First-principles data

transition-state theory on rev-vdW-DF2//r²SCAN+rVV10 run on clean W(110), reaction Ru(EtCp)2 → C14H17Ru* + H* (by C-H scission; Ru(EtCp)2 = bis(ethylcyclopentadienyl)ruthenium) at a full inhibitor layer of butanethiol (bound by BuSH → C4H9S* + ½ H2; 6.1 per nm²), 1.48 nm² cell, gas at 10 Pa (remark: not checked against measurements; from a constrained structure, not a true saddle; with estimated vibrations) finished: Arrhenius activation energy for reaction from the adsorbed state (250 °C) = 5.87 eV, common logarithm of the forward reaction rate coefficient (per second, from the adsorbed state) at 250 °C = -43.9, log10 of the reactive sticking coefficient at 250 °C = -59.4
optB88-vdW//r²SCAN+rVV10 run on amorphous Si3N4 with 4.3 NH2 and 4.3 NH per nm², carrying the product of N-H* + Ru(dmpd)2 → N-Ru(dmpd)* + Hdmpd, reaction Ru(dmpd)* + H2 → RuH* + Hdmpd, 1.16 nm² cell (remark: not checked against measurements; a spin crossing wasn't calculated; its edge-sharing tetrahedra may be unusually reactive; one patch of a glass that a learned potential made; the precursor's own reaction is doubtful; the saddle covers only part of the step; the slab has a lower form) finished: energy barrier with respect to the adsorbed state = 0.60 eV, apparent activation energy relative to the separated reactants = 0.53 eV
transition-state theory on optB88-vdW//r²SCAN+rVV10 run on a-Al2O3 with a surface OH coverage of 7.2 per nm², reaction O-H* + MoCl5 → O-MoCl4* + HCl at a full inhibitor layer of acetylacetone (enol) (bound by Hacac + OH* → C5H7O2* + H2O; 3.6 per nm²), less one molecule per cell,, 1.11 nm² cell, gas at 10 Pa (remark: not checked against measurements; a product has no bond to the surface, and might desorb; a surface atom is drawn up, over an unknown barrier; from a constrained structure, not a true saddle; one patch of a glass that a learned potential made; the slab has a lower form; the top may be a constrained point on the way into the layer; with estimated vibrations) finished: log10 of the site-normalised net rate (s⁻¹) at 250 °C, parallel reactions not considered = 3.4, log10 of the site-normalised net rate (s⁻¹) at 400 °C, parallel reactions not considered = 2.5, log10 of the site-normalised net rate (s⁻¹) at 550 °C, parallel reactions not considered = 2.0
rev-vdW-DF2//r²SCAN+rVV10 run on clean Ru(0001), bis(ethylcyclopentadienyl)ruthenium adsorbed on a full inhibitor layer of (3-aminopropyl)triethoxysilane (bound by APTES → SiC9H22NO3* + ½ H2; 1.3 per nm²), 1.57 nm² cell (remark: not checked against measurements) finished: molecular E_ads, negative for exothermic adsorption = -0.82 eV
r²SCAN+rVV10 run on clean TiN(100), reaction Rh(acac)3 → Rh(acac)2* + acac* (Rh(acac)3 = tris(acetylacetonato)rhodium), 1.78 nm² cell finished: net Bader charge of the reacting Ti atom at the TS = 1.97 e, net Bader charge of the reacting Rh atom at the TS = 0.88 e
rev-vdW-DF2//r²SCAN+rVV10 run on OH-terminated wz-CoO(0001), 5.7 bridge-bonded OH per nm², a model for cobalt's native oxide, reaction MoCl5 → MoCl4* + Cl* at a full inhibitor layer of 3-hexyne (bound by hexyne + H* → C6H11*; 2.8 per nm²), less one molecule per cell,, 1.40 nm² cell (remark: not checked against measurements; a surface atom is drawn up, over an unknown barrier; this method nearly closes the oxide's gap) finished: adsorbed-product state energy with respect to the isolated reactants = -2.93 eV
transition-state theory on rev-vdW-DF2//r²SCAN+rVV10 run on hydroxylated (-111) surface of monoclinic ZrO2, with 4.5 bridging OH groups per nm², reaction O-H* + MoCl5 → O-MoCl4* + HCl at a full inhibitor layer of ethanol (bound by EtOH + OH* → C2H5O* + H2O; 4.5 per nm²), less one molecule per cell,, 1.33 nm² cell, gas at 10 Pa (remark: not checked against measurements; with estimated vibrations) finished: log10 of the site-normalised net rate (s⁻¹) at 250 °C, parallel reactions not considered = 4.1, log10 of the site-normalised net rate (s⁻¹) at 400 °C, parallel reactions not considered = 4.1, log10 of the site-normalised net rate (s⁻¹) at 550 °C, parallel reactions not considered = 4.0
r²SCAN+rVV10 run on a-SiO2 with a surface OH coverage of 4.1 per nm², reaction O-H* + Ru(EtCp)(NC4H4) → O-Ru(EtCp)* + pyrrole (Ru(EtCp)(NC4H4) = (ethylcyclopentadienyl)(pyrrolyl)ruthenium) at a full inhibitor layer of (dimethylamino)trimethylsilane (bound by SiMe3(NMe2) + H* → SiC3H9* + C2H7N; 2.8 per nm²), 1.45 nm² cell (remark: one patch of a glass that a learned potential made; the slab has a lower form) finished: TS bond length of the reacting H–N pair = 1.25 angstrom, TS bond length of the reacting Ru–O pair = 4.03 angstrom, rTS(O–H), shortest of 3 reacting contacts = 0.97 angstrom, longest of the 3 reacting O–H distances at the transition state = 2.50 angstrom, TS bond length of the reacting Ru–N pair = 2.21 angstrom, rTS(Ru–C), shortest of 4 reacting contacts = 2.17 angstrom
transition-state theory on rev-vdW-DF2//r²SCAN+rVV10 run on AlN(0001), with NH2 on three in four of the top Al atoms and NH3 on the rest, carrying the product of Mo(MeCp)(CO)2(NO) → Mo(MeCp)(CO)(NO)* + CO, reaction Mo(MeCp)(CO)(NO)* + H2 → Mo(MeCp)(CO)(NO)(H2) (which leaves the surface), 1.00 nm² cell, gas at 10 Pa (remark: not checked against measurements; the polar slab has an unscreened field) finished: log10 of the site-normalised net rate (s⁻¹) at 150 °C, parallel reactions not considered = -6.0, log10 of the site-normalised net rate (s⁻¹) at 250 °C, parallel reactions not considered = -4.2, log10 of the site-normalised net rate (s⁻¹) at 350 °C, parallel reactions not considered = -2.9, log10 of the site-normalised net rate (s⁻¹) at 450 °C, parallel reactions not considered = -2.0
transition-state theory on HSE06-D3(BJ)//r²SCAN+rVV10 run on amorphous HfO2 with 6.7 OH per nm², tetrakis(dimethylamido)hafnium adsorbed on a full inhibitor layer of dichlorodimethylsilane (bound by SiMe2Cl2 + H* → SiC2H6Cl* + HCl; 3.3 per nm²), 1.19 nm² cell, gas at 10 Pa (remark: not checked against measurements; one patch of a glass that a learned potential made; with estimated vibrations) finished: log₁₀ of the equilibrium fractional surface coverage of the undissociated molecule at 250 °C, reactions excluded = -8.5
transition-state theory on r²SCAN+rVV10 run on clean Ta(110), MoCl5 adsorbed on a full inhibitor layer of aniline (bound by aniline → C6H6N* + ½ H2; 2.4 per nm²), 1.23 nm² cell, gas at 10 Pa (remark: not checked against measurements; the adsorbed precursor is ionized, so this holds only at about one per cell; with estimated vibrations) finished: log₁₀ of the equilibrium fractional surface coverage of the undissociated molecule at 400 °C, reactions excluded = 0.0
transition-state theory on r²SCAN+rVV10 run on a-InGaZnO4 with a surface OH coverage of 6.9 per nm², reaction MoOCl4 → MoOCl3* + Cl*, 1.16 nm² cell, gas at 10 Pa (remark: this method missed its lab check on sticking probabilities; a higher saddle may lie on the way; one patch of a glass that a learned potential made; other bonds change too; the slab has a lower form) finished: log10 of the back-reaction rate constant in s⁻¹ at 250 °C = 10.8
transition-state theory on r²SCAN+rVV10 run on Si(100)-(2×1), with one H on each dimer atom, carrying the product of Si-H* + Ru(cymene)(chd) → Si-Ru(cymene)(chd·H)*, reaction Ru(cymene)(chd·H)* + H2 → RuH(cymene)* + chd·H2, 1.18 nm² cell, gas at 10 Pa (remark: not checked against measurements; a lower path may exist; the precursor's own reaction is doubtful; the saddle may be that of another motion) finished: Arrhenius activation energy for reaction from the adsorbed state (250 °C) = 1.03 eV, base-10 logarithm of the Arrhenius A factor for reaction from the adsorbed precursor state in s⁻¹ at 250 °C = 12.2, common logarithm of the forward reaction rate coefficient (per second, from the adsorbed state) at 250 °C = 2.3, log10 of the back-reaction rate constant in s⁻¹ at 250 °C = 3.4, log10 of the reactive sticking coefficient at 250 °C = -9.9
transition-state theory on optB88-vdW//r²SCAN+rVV10 run on clean Cu(111), reaction [C4H9S]* + SiH2(NEt2)2 → NEt2* + [C4H9S]SiH2(NEt2) (SiH2(NEt2)2 = bis(diethylamino)silane) at a full inhibitor layer of butanethiol (bound by BuSH → C4H9S* + ½ H2; 6.1 per nm²), less one molecule per cell,, 1.48 nm² cell, gas at 10 Pa (remark: not checked against measurements; from a constrained structure, not a true saddle; the final products' energy is unknown; with estimated vibrations) finished: log10 of the site-normalised net rate (s⁻¹) at 150 °C, parallel reactions not considered = -39.4, log10 of the site-normalised net rate (s⁻¹) at 250 °C, parallel reactions not considered = -32.4, log10 of the site-normalised net rate (s⁻¹) at 350 °C, parallel reactions not considered = -27.6
rev-vdW-DF2//r²SCAN+rVV10 run on amorphous Ta2O5 with 4.7 OH per nm², carrying the product of O-H* + Ru(acac)3 → O-Ru(acac)2* + Hacac, reaction Ru(acac)2* + H2 → RuH(acac)* + Hacac, 1.27 nm² cell (remark: not checked against measurements; a higher saddle may lie on the way; a structure isn't fully relaxed; an unconfirmed saddle; one patch of a glass that a learned potential made; the slab has a lower form) finished: apparent activation energy relative to the separated reactants = 0.78 eV
transition-state theory on optB88-vdW//r²SCAN+rVV10 run on rutile SnO2(110), hydroxylated (terminal OH: 4.7 nm⁻², bridging OH: 4.7 nm⁻²), MoCl5 adsorbed, 1.29 nm² cell (remark: not checked against measurements; includes a surface proton's move; sensitive to the slab's thickness) finished: Arrhenius activation energy for molecular desorption (250 °C) = 1.83 eV, log10[k_des,mol (s⁻¹)] at 150 °C = -3.9, log10[k_des,mol (s⁻¹)] at 250 °C = 0.3, log10[k_des,mol (s⁻¹)] at 350 °C = 3.1, log10[k_des,mol (s⁻¹)] at 450 °C = 5.2
optB88-vdW//r²SCAN+rVV10 run on pristine C54-TiSi2(001), H2 adsorbed on a full inhibitor layer of acetic acid (bound by AcOH → C2H3O2* + H*; 3.2 per nm²), 1.57 nm² cell (remark: r2SCAN+rVV10 missed its lab check on layers' densities and losses; the slab has a lower form) finished: molecular E_ads, negative for exothermic adsorption = -0.13 eV
transition-state theory on rev-vdW-DF2//r²SCAN+rVV10 run on Si0.5Ge0.5(100)-(2×1):H (1 H per dimer atom), reaction Ge-H* + RuCp2 → Ge-Ru(C5H5)* + CpH (RuCp2 = bis(cyclopentadienyl)ruthenium), 1.22 nm² cell, gas at 10 Pa (remark: this method missed its lab check on sticking probabilities; one random arrangement of the alloy; with estimated vibrations) finished: common logarithm of the forward reaction rate coefficient (per second, from the adsorbed state) at 250 °C = -2.6
RPBE//r²SCAN+rVV10 run on clean Pt(111), reaction C4H10O3P* + H2O → BuPO3H2 + OH* at a full inhibitor layer of butylphosphonic acid (bound by BuPO3H2 → PC4H10O3* + ½ H2; 4.8 per nm²), 1.67 nm² cell (remark: r2SCAN+rVV10 missed its lab check on layers' densities and losses; other bonds change too) finished: E(separated products) − E(separated reactants) = 0.60 eV, byproduct desorption energy, E_des = -0.48 eV
r²SCAN+rVV10 run on unpassivated (111)-oriented CoSi2 with a terminal Si-Co-Si trilayer, reaction HfCl4 → HfCl3* + Cl* at a full inhibitor layer of aniline (bound by aniline → C6H6N* + H*; 3.6 per nm²), 1.10 nm² cell (remark: not checked against measurements) finished: adsorbed-product state energy with respect to the isolated reactants = -0.20 eV
HSE06-D3(BJ)//r²SCAN+rVV10 run on amorphous MoO3 with an OH density of 4.1 nm⁻², as a model of native Mo oxide, reaction [C2H3O2]* + MoO2Cl2 → Cl* + [C2H3O2]MoO2Cl* at a full inhibitor layer of acetic acid (bound by AcOH + OH* → C2H3O2* + H2O; 4.1 per nm²), less one molecule per cell,, 1.46 nm² cell (remark: not checked against measurements; a structure isn't fully relaxed; from a constrained structure, not a true saddle; one patch of a glass that a learned potential made; the reference layer relaxed to a lower form) finished: apparent activation energy relative to the separated reactants = -0.34 eV, energy barrier with respect to the adsorbed state = 0.34 eV